Cu (Fm-3m), +1.5% biaxial strain in the (110) plane | PBE | ρ: 8.653 g/cm^3 | average nearest-neighbor distance: 2.538 Å | maximum distance from Cu to its first-shell neighbors: 2.607 Å [expt.: unstrained Cu (fcc, Fm-3m): density 8.9 g/cm³]
Re2N3F3 (C2), +1.5% uniaxial strain along [001], other dimensions held | PBEsol | E_strained − E_unstrained: 1.460 meV per atom | axial stress under uniaxial loading (tensile positive): 3.120 GPa